Calculated properties

Q: What does transition-state theory on HSE06-D3(BJ)//r2SCAN+rVV10 with a ωB97M-V cluster correction give for the etch step (*N)2(*NH)SiH + HCl(g) → (*N)2(*NH)SiCl + H2(g) (HCl replacing H) on β-Si3N4(0001) with surface group densities of 6.0 nm⁻² for NH2 and 6.0 nm⁻² for NH (cell area 1.50 nm²) (remark: r2SCAN+rVV10 missed its lab check on barriers; a higher saddle may lie on the way; a proton is already shared or passed in the adsorbed state)?
A: The log10 k (k in s⁻¹, reaction from the adsorbed state, 25 °C) is -18.8, the log10 k (k in s⁻¹, reaction from the adsorbed state, 250 °C) is -4.9 and the log10 k (k in s⁻¹, reaction from the adsorbed state, 600 °C) is 2.6.

Q: What does transition-state theory on HSE06-D3(BJ)//r2SCAN+rVV10 with a ωB97M-V cluster correction give for the etch step (*Ge)2(*GeH)Si(OH) + HF(g) + H2O(g) → (*Ge)(*GeH)SiF(OH) + *GeH + H2O(g) (HF breaking the Si-Ge back bond, with H2O as the proton's relay) on dimerized Si0.5Ge0.5(100) with OH at the Si end and H at the Ge end of each dimer, on alternating sides of the row (1.22 nm² slab cell, reaction at the Si with starting bonds of 1.66 Å to O and 2.39, 2.39 and 2.46 Å to Ge, of which the 2.39 Å one is cleaved) (remark: r2SCAN+rVV10 missed its lab check on barriers; a lower path may exist; one random arrangement of the alloy)?
A: The log10 k (k in s⁻¹, reaction from the adsorbed state, 25 °C) is -17.0, the log10 k (k in s⁻¹, reaction from the adsorbed state, 250 °C) is -4.5 and the log10 k (k in s⁻¹, reaction from the adsorbed state, 600 °C) is 2.2.

Task: estimate the transition-state theory on rev-vdW-DF2//r2SCAN+rVV10 result for the reaction O-InCl2* + H2O → O-InCl(OH)* + HCl (co-reactant's ligand exchange; following O-H* + InCl3 → O-InCl2* + HCl; the grafted In is bonded to one O and two OH of the surface) on hydroxylated β-Ga2O3(010), with 5.8 terminal OH and 5.8 bridging OH per nm² (1.37 nm² cell) (remark: r2SCAN+rVV10 missed its lab check on barriers; the barrier may be largely the molecule's release from another site; the products lie above the transition state).
Answer: log10 of the surface reaction rate constant in s⁻¹, starting from the adsorbed state, at 300 °C 4.9 and log10 of the surface reaction rate constant in s⁻¹, starting from the adsorbed state, at 400 °C 6.1

Q: What does transition-state theory on rev-vdW-DF2//r2SCAN+rVV10 give for the reaction O-SnCl3* + H2O → O-SnCl2(OH)* + HCl (co-reactant's ligand exchange; following O-H* + SnCl4 → O-SnCl3* + HCl; the grafted Sn is bonded to one O of the surface) on α-cristobalite SiO2(101) with 4.9 single silanols per nm² (1.63 nm² cell) (remark: r2SCAN+rVV10 missed its lab check on barriers; the products lie above the transition state)?
A: The base-10 logarithm of the forward reaction rate constant (s⁻¹) from the adsorbed complex at 400 °C is 6.5.

Task: estimate the transition-state theory on RPBE//r2SCAN+rVV10 result for the reaction O-H* + O-Al(iBu)2* → (O)2Al(iBu)* + isobutane (later ligand exchange; following O-H* + Al(iBu)3 → O-Al(iBu)2* + isobutane; the grafted Al is bonded to one O and one OH of the surface) on hydroxylated α-Al2O3(0001) surface bearing 15.3 bridging OH per nm² (cell area 1.37 nm²) (remark: r2SCAN+rVV10 missed its lab check on barriers).
Answer: lg(k/s⁻¹) for passage through the transition state at 100 °C 4.6, lg(k/s⁻¹) for passage through the transition state at 200 °C 6.4, lg(k/s⁻¹) for passage through the transition state at 300 °C 7.6 and lg(k/s⁻¹) for passage through the transition state at 400 °C 8.4

Q: What does transition-state theory on rev-vdW-DF2//r2SCAN+rVV10 give for the reaction SiH3* → SiH2* + H* (further dissociation; following SiH3(NiPr2) → SiH3* + NiPr2*; the grafted Si is bonded to no atom of the surface) on bare TiN(100) (1.16 nm² cell) (remark: not checked against measurements)?
A: The log10[k(100 °C)/s⁻¹] is 1.2, the log10[k(200 °C)/s⁻¹] is 3.6, the log10[k(300 °C)/s⁻¹] is 5.1 and the log10[k(400 °C)/s⁻¹] is 6.2.

Q: What does transition-state theory on HSE06-D3(BJ)//r2SCAN+rVV10 give for the reaction AsH2C(CH3)3(g) → AsHC(CH3)3* + H* (dissociative adsorption) at the two atoms of one dimer (bare As and bare As) on bare c(4×4)β-reconstructed AlAs(001) surface (dimer at the centre of its block, simulation cell of 1.28 nm²) (remark: r2SCAN+rVV10 missed its lab check on barriers)?
A: The log10 of the surface reaction rate constant in s⁻¹, starting from the adsorbed state, at 400 °C is -0.8, the log10 of the surface reaction rate constant in s⁻¹, starting from the adsorbed state, at 550 °C is 1.7 and the log10 of the surface reaction rate constant in s⁻¹, starting from the adsorbed state, at 700 °C is 3.5.

Q: What does transition-state theory on r2SCAN+rVV10 give for the reaction GaH(g) + H* → GaH2* (insertion in a surface bond) at a surface N atom on H-covered InN(000-1) (H on three top atoms in four, 1.30 nm² cell) (remark: not checked against measurements)?
A: The log10 of the surface reaction rate constant in s⁻¹, starting from the adsorbed state, at 400 °C is 4.5, the log10 of the surface reaction rate constant in s⁻¹, starting from the adsorbed state, at 550 °C is 6.0 and the log10 of the surface reaction rate constant in s⁻¹, starting from the adsorbed state, at 700 °C is 7.1.

Task: estimate the transition-state theory on HSE06-D3(BJ)//r2SCAN+rVV10 result for the reaction AsHC(CH3)3* → AsH2* + CH2C(CH3)2(g) (β-hydride elimination; the group's β H atom goes to the As atom that bore the alkyl) at the two atoms of one dimer (Si-AsHC(CH3)3 and Si-H) on otherwise H-saturated Si(001)(2×1) (2.36 nm² supercell) (remark: not checked against measurements; a lower path may exist; a spin crossing wasn't calculated; a structure isn't fully relaxed; the saddle may be that of another motion).
Answer: log10[k(400 °C)/s⁻¹] 2.0, log10[k(600 °C)/s⁻¹] 5.8, log10[k(800 °C)/s⁻¹] 8.1 and log10[k(1000 °C)/s⁻¹] 9.7

Q: What does transition-state theory on rev-vdW-DF2//r2SCAN+rVV10 give for the etch step *Ga + *OH + HCl(g) → *Ga-Cl + H2O(g) (HCl turning OH into H2O) on GaAs(110), with one OH on each top Ga and one H on each top As (1.35 nm² cell) (remark: not checked against measurements; a higher saddle may lie on the way; the saddle covers only a later part of the step; the surface is metastable, as it has a lower form)?
A: The common logarithm of k in s⁻¹ from the starting state of the path, 25 °C is 10.5, the common logarithm of k in s⁻¹ from the starting state of the path, 250 °C is 11.4 and the common logarithm of k in s⁻¹ from the starting state of the path, 600 °C is 11.9.

Q: What does transition-state theory on r2SCAN+rVV10 give for the reaction N2H4 → NH2* + NH2* (dissociative adsorption) on clean gold (111) surface (1.16 nm² supercell) (remark: this method missed its lab check on barriers)?
A: The log10 of the surface reaction rate constant in s⁻¹, starting from the adsorbed state, at 400 °C is 2.9.

Task: estimate the transition-state theory on HSE06-D3(BJ)//r2SCAN+rVV10 with a CCSD(T) cluster correction result for the etch step (*Ge)SiH2(OH) + HF(g) + H2O(g) → *GeH + H2O(g) + SiH2F(OH)(g) (HF breaking the last Si-Ge back bond, with H2O as the proton's relay) on (111) surface of germanium with every outermost atom terminated by a single hydrogen atom (cell area 1.25 nm²) (remark: r2SCAN+rVV10 missed its lab check on barriers).
Answer: log10 k (k in s⁻¹, reaction from the adsorbed state, 25 °C) -9.1, log10 k (k in s⁻¹, reaction from the adsorbed state, 250 °C) -0.9 and log10 k (k in s⁻¹, reaction from the adsorbed state, 600 °C) 3.3

Task: estimate the transition-state theory on r2SCAN+rVV10 result for the reaction O-H* + SnBr4 → O-SnBr3* + HBr (first ligand exchange) on hydroxylated rutile SnO2(110) at terminal and bridging OH coverages of 4.7 and 4.7 per nm² (1.29 nm² supercell) (remark: this method missed its lab check on barriers; a lower path may exist; sensitive to the slab's thickness).
Answer: log10 of the surface reaction rate constant in s⁻¹, starting from the adsorbed state, at 300 °C 3.3 and log10 of the surface reaction rate constant in s⁻¹, starting from the adsorbed state, at 400 °C 4.7

Q: What does transition-state theory on r2SCAN+rVV10 give for the etch step *NbF4 + *F → NbF5(g) (the Nb is an adatom, and takes F from the terrace) on Nb(110) with 0.8 F per nm² on its terrace (1.23 nm² cell) (remark: not checked against measurements; a higher saddle may lie on the way; the products lie above the transition state)?
A: The lg(k/s⁻¹) for passage over the barrier at 25 °C is 0.5, the lg(k/s⁻¹) for passage over the barrier at 250 °C is 5.7 and the lg(k/s⁻¹) for passage over the barrier at 600 °C is 8.5.

Task: estimate the transition-state theory on HSE06-D3(BJ)//r2SCAN+rVV10 with a ωB97M-V cluster correction result for the reaction F* + H* → HF(g) (recombinative desorption) at the two atoms of one dimer (Ge-F and Sn-H) on otherwise H-saturated Ge(001)(2×1) (2.56 nm² supercell) (remark: r2SCAN+rVV10 missed its lab check on barriers).
Answer: log10[k(300 °C)/s⁻¹] -3.5, log10[k(400 °C)/s⁻¹] -1.0 and log10[k(500 °C)/s⁻¹] 0.8

Q: What does transition-state theory on r2SCAN+rVV10 give for the reaction O-H* + MgCp2 → O-Mg(C5H5)* + CpH (first ligand exchange) on OH-covered bixbyite In2O3(111), bridging OH site density 3.4 per nm² (1.78 nm² supercell) (remark: this method missed its lab check on barriers; a higher saddle may lie on the way; a lower path may exist)?
A: The log10 of the surface reaction rate constant in s⁻¹, starting from the adsorbed state, at 100 °C is -5.2, the log10 of the surface reaction rate constant in s⁻¹, starting from the adsorbed state, at 200 °C is -1.4, the log10 of the surface reaction rate constant in s⁻¹, starting from the adsorbed state, at 300 °C is 1.1 and the log10 of the surface reaction rate constant in s⁻¹, starting from the adsorbed state, at 400 °C is 2.8.